Crystal  Symmetry  System  Method  Remark  Result
(101)-oriented α-cristobalite SiO2 with a single-silanol surface concentration of 4.9 × 10¹⁴ cm⁻²  -  C atom (in CH3; bonded to 3 H, and to Si of the surface) of reacted GaMe (split into GaHO (with OH from the slab, with no bond to the surface) and CH3 (on Si)), at a coverage of 0.61/nm²  PBEsol ΔSCF on r2SCAN+rVV10 geometries  not checked against measurements; other products may be lower  core-level C 1s binding-energy shift (relative to C bonded to 3 H and Ga in gaseous GaMe) 0.37 eV
reaction Ru(dmpd)2* + H* → Ru(dmpd)* + Hdmpd* on Ru(10-15)  -  Hdmpd: 2,4-dimethyl-1,3-pentadiene, dmpd: 2,4-dimethylpentadienyl  optB88-vdW//rev-vdW-DF2  the same calculation in rev-vdW-DF2 missed its lab check; only an estimate, as no saddle converged  reaction barrier referenced to the separately adsorbed reactants 1.46 eV
Hf(OMe)4 adsorbed on Si(100)-(2×1), with one H on each dimer atom  -  coverage 0.85 per nm², intact  r2SCAN+rVV10  -  smallest interatomic distance between non-bonded adsorbate Hf and surface H atoms 2.94 Å; maximum adsorption-induced Hf–O bond length change 0.032 Å; maximum adsorption-induced C–O bond length change 0.015 Å
monoclinic HfO2  -  complex formed by the O vacancy and a F-for-O substitution (V(O)–F(O)), O sites with 4 Hf ligands, mean bond length 2.20 Å, and 3 Hf ligands, mean bond length 2.08 Å, net spin moment 1 μB when the charge is +2 and 0 μB when it is +1, metastable geometry at charge +2  DFT-HSE06  the pair isn't bound at some charges; the host also self-traps holes; such values missed their lab check  PL FWHM (0 K, hole capture, initial charge +1) 0.49 eV
ScAl7N8  Cm  B-for-Al substitution (B(Al)), ordered alloy, Wyckoff position 4b, coordinated by 4 N at an average distance of 1.89 Å  DFT-r2SCAN  this charge state isn't settled  net atomic charge of B from Bader analysis, defect charge state +2 2.20 e; net atomic charge of B from Bader analysis, defect charge state +1 2.26 e
InGaZnO4 with an amorphous structure  -  O atom (bonded to 1 In and 3 Zn; 2.66 Å from the defect) at an O vacancy holding two H (charge +2; as one H on metal and a hydroxyl; the missing O was bonded to 1 Ga and 3 Zn; nearest metals Zn at 1.8 Å, Zn at 1.9 Å, Zn at 2.7 Å, Ga at 3.1 Å and In at 3.4 Å)  HSE06 on r2SCAN geometries  such values missed their lab check; a learned potential made the glass; the sign means little, as η is near 1  C_Q(¹⁷O) 1.87 MHz
gas-phase dissociative ionization e⁻ + RuCp(dmpd) → Ru(dmpd) + Cp⁺ + 2 e⁻  -  dmpd: 2,4-dimethylpentadienyl  r2SCAN-D4//ωB97X-D3(BJ)  not checked against measurements  0 K thermochemical threshold energy 13.40 eV
2-atom Rh cluster on β-Si3N4(10-10) with 4.5 NH2 and 4.5 NH per nm²  -  non-reacted adsorption configuration  r2SCAN+rVV10  this method missed its lab check; may include a change of the surface itself; an atom lies within the surface  energy of the heaped or upright form less the flat-lying form -0.05 eV
Mo  Im-3m  In solute atom at the (110) surface, In terrace adatom, non-reconstructed (5 4 -1) slab, steps ∥ [1-11], 11.5 Å terraces, 8.1 Å of step per adatom  DFT-PBEsol  -  z − z(unrelaxed terrace) 2.19 Å; d_min(In-Mo) 2.78 Å
Ir(CH2CHCH2)3/N2O thermal ALD process for Ir on Ir(111)  -  doses: 10 Pa for 2 s then 100 Pa for 10 s, with 5 s purges  a mean-field microkinetic model on optB88-vdW//rev-vdW-DF2 (worse than guessing on published processes)  this model missed its lab check; the precursor already loosens a ligand as it lands; the model has no sink for the precursor's carbon, so any that stays limits growth; self-limited growth  net number of Ir atoms deposited per unit area per cycle at 300 °C 1.9 atoms/nm²
HfN  Fm-3m  tensile axis ∥ [100], all other σij = 0  DFT-r2SCAN  past the first instability in r2SCAN  true tensile stress σ at ε = 8.8% 30.4 GPa; true tensile stress σ at ε = 10% 31.0 GPa; true tensile stress σ at ε = 11% 31.1 GPa; true tensile stress σ at ε = 12.5% 30.8 GPa; true tensile stress σ at ε = 15% 29.9 GPa